DFT results

Ga₆AsN₅ (space group P31m), Si_Ga defect (site 2 of 3), substituted fraction x = 1/18
functional: DFT-LDA
remark: doubtful: it includes the strain energy of another functional's geometry
substitutional energy: 0.07 eV

Al₂InN₃ (space group P3m1), Hg_Al defect (site 1 of 4), substituted fraction x = 1/12
functional: SevenNet-l3i5 (machine-learned potential)
substitutional energy: 5.77 eV

Sr₃Ba₃P₄O₁₆ (space group C2/m), N_O defect (site 1 of 6), substituted fraction x = 1/16
functional: SevenNet-0+D3(BJ) (machine-learned potential)
substitutional energy: 5.09 eV

GeSi₇ (space group Pmm2), Ga_Ge defect, substituted fraction x = 1/4
functional: DFT (PBE)
remark: doubtful: it includes the strain energy of another functional's geometry
substitutional energy: 0.56 eV

A15 IrTi₃, Pd_Ir defect, substituted fraction x = 1/8
functional: MACE-MPA-0 (machine-learned potential)
substitutional energy: 0.95 eV

Ga₅InP₃As₃ (space group Pm), Sn_P defect (site 2 of 3), substituted fraction x = 1/6
functional: PET-OMat-S (machine-learned potential)
substitutional energy: 1.56 eV

MoTiN₂ (space group P-6), In_Mo defect (site 1 of 3), substituted fraction x = 1/9
functional: r2SCAN meta-GGA
substitutional energy: 3.28 eV

Li16Nb2N8O (space group R-3), Na substituting for Li (next to 5 Li and 4 N), 1 in 16
functional: MACE-MPA-0+D3(BJ) (machine-learned potential)
substitutional energy: 1.55 eV

Hf3TiN4 (space group Pm-3m), Nb substituting for Ti, 1 in 4
functional: SCAN
remark: doubtful: it includes the strain energy of another functional's geometry
substitutional energy: 1.69 eV

PdPtGe (space group Cm), As substituting for Ge (next to 4 Pd and 5 Pt), 1 in 9
functional: PET-OMat-S (machine-learned potential)
substitutional energy: 0.66 eV

CrW₂NbP₂ (space group P4mm), Mn_Nb defect, substituted fraction x = 1/4
functional: PET-OMat-S (machine-learned potential)
substitutional energy: 0.86 eV

AlZn (space group R-3m), Pb_Al defect, substituted fraction x = 1/16
functional: DFT (PBE)
substitutional energy: 1.18 eV

AlIn₂AsSb₂ (space group P3m1), S_Sb defect (next to 1 Al and 3 In), substituted fraction x = 1/8
functional: vdW-DF2
remark: doubtful: it includes the strain energy of another functional's geometry
substitutional energy: -1.11 eV

Ba3Al3SiGe2 (space group R32), Zn substituting for Si, 1 in 4
functional: PET-OMAD-S (machine-learned potential)
substitutional energy: 0.43 eV

ScLiS₂ (space group R-3m), O_S defect, substituted fraction x = 1/26
functional: r2SCAN meta-GGA
substitutional energy: -1.91 eV

GeSi2C2Sn (space group P3m1), Ga substituting for Ge, 1 in 4
functional: DFT (PBEsol)
substitutional energy: -0.10 eV

Sn₂CuAu (space group R3), Ga_Au defect (site 1 of 3), substituted fraction x = 1/6
functional: PET-MAD-S 1.6 (machine-learned potential)
substitutional energy: 0.48 eV

ZrHf₅ (space group P-6m2), Ta_Hf defect (site 2 of 3), substituted fraction x = 1/20
functional: r2SCAN meta-GGA
remark: doubtful: it includes the strain energy of another functional's geometry
substitutional energy: 0.65 eV

BC8 C, Al_C defect, substituted fraction x = 1/32
functional: MACE-MPA-0+D3(BJ) (machine-learned potential)
substitutional energy: 3.02 eV

ZrTe5 (space group Cmcm), W substituting for Zr, 1 in 6
functional: rev-vdW-DF2
substitutional energy: 3.86 eV

LiCu₂Ni (space group P4/mmm), Ga_Li defect, substituted fraction x = 1/8
functional: DFT (PBEsol)
remark: doubtful: it includes the strain energy of another functional's geometry
substitutional energy: -1.17 eV

NbTaC₂ (space group P-6m2), Sb_Nb defect, substituted fraction x = 1/9
functional: r2SCAN+SOC
remark: doubtful: it includes the strain energy of another functional's geometry
substitutional energy: 3.59 eV

VTi₃Si₂Ge₂ (space group Pmmm), Al_Ge defect, substituted fraction x = 1/8
functional: r2SCAN meta-GGA
substitutional energy: -0.05 eV

GeSi₂ (space group Cm), As_Ge defect (site 4 of 4), substituted fraction x = 1/12
functional: r2SCAN meta-GGA
remark: doubtful: it includes the strain energy of another functional's geometry
substitutional energy: 0.55 eV